Simulation summary

When Ca₂LiNaCl₆ [R3, rhombohedral] is calculated with vdW-DF2, the calculated smallest valence-to-conduction band gap at the same k-point is 5.489 eV.
We ran HSE06+D3 on C₆H₄F₄Br₂N₂ [P-1, triclinic] (cell parameters taken from C₆H₄F₄I₂N₂) and found that its calculated smallest valence-to-conduction band gap at the same k-point is 4.911 eV.
We ran mBJ on NbScSr₂O₆ [C2/m, monoclinic] and found that its calculated smallest valence-to-conduction band gap at the same k-point is 4.026 eV.
We ran rVV10 on C22H12N2O2S [P-1] (at 2 GPa) and found that its calculated smallest valence-to-conduction band gap at the same k-point is 0.735 eV.